First-principles data

Ga4Ni5La2 (Fmmm) by DFT (r2SCAN) → nearest neighbours (Ni–Ga) 2.38 Å, nearest neighbours (La–Ga) 3.12 Å
VFeF6 (R-3) by r2SCAN+U → magnetic moment 0.38 μB/atom
CrSeBr (P3m1) by r2SCAN+rVV10 → electron density of states mass 2.7 m_e, effective density of conduction states at 300 K 1.1e+20 per cm³, distance to the next conduction band of its spin 0.02 eV, distance to the conduction bottom of the other spin 0.74 eV, hole mass 1.6 m_e, hole density of states mass 2.4 m_e
ZnRhFeNb (F-43m) by DFT (r2SCAN) → states at the Fermi level 0.54 per eV per atom
InScSr2S5 (Cmc21) by DFT (r2SCAN) → nearest neighbours (In–S) 2.39 Å, nearest neighbours (Sc–S) 2.48 Å, nearest neighbours (Sr–S) 2.97 Å
Ba2MgSb2 (Cmc21) by r2SCAN+rVV10 → electron effective mass 0.38 m_e
MnN2Br2 (C2/m) by r2SCAN+rVV10 → energy above hull 7 meV/atom, cohesive energy 3.95 eV/atom, density 3.33 g/cm³
Nb2F13 (P-1) by r2SCAN+rVV10 → energy above hull 81 meV/atom, cohesive energy 4.30 eV/atom, density 3.56 g/cm³
CaCu3Ga2Sb2O12 (Pn-3) by r2SCAN shifted to the HSE06 gap → refractive index at long wavelengths 2.04, electronic permittivity 4.14, refractive index at 589 nm 2.09, Abbe number 27, onset of direct absorption at 1 per μm 3.73 eV, theoretical onset above band gap 0.15 eV
CrMnSb2O8 (Cmmm) by r2SCAN+U → formation energy -1.90 eV/atom
Pd4Cr (I4/m) by DFT (r2SCAN) → magnetic moment 0.00 μB/atom
ScIn(AsO4)2 (I-4m2) by DFT (r2SCAN) → nearest neighbours (As–O) 1.69 Å, nearest neighbours (Sc–O) 2.16 Å, nearest neighbours (In–O) 2.19 Å
Rb3VS4 (Pnma) by r2SCAN+rVV10 → bulk over shear modulus 2.33, longitudinal sound speed 3.32 km/s, transverse sound speed 1.74 km/s, mean sound speed 1.94 km/s, Debye temperature 187 K, minimum lattice thermal conductivity 0.39 W/(m K)
Pt3NiLa2P4 (P-4m2) by DFT (r2SCAN) → states at Fermi level with spin-orbit coupling 0.32 per eV per atom, cohesive energy with spin-orbit coupling 5.23 eV/atom
HfSc8 (I4/mmm) by DFT (r2SCAN) → electrons per atom (filled shells, Sc 3d) 1.8, band centre from the Fermi level (filled shells, Sc 3d) -0.86 eV, electrons per atom (filled shells, Hf 5d) 3.3, band centre from the Fermi level (filled shells, Hf 5d) -0.89 eV
C24H22I6S6 (P-1) by r2SCAN+rVV10 → electron mass (at 11° from [110]) 3.3 m_e, electron mass (at 17° from [011]) 14 m_e, electron mass (at 27° from the normal to the bc plane) 29 m_e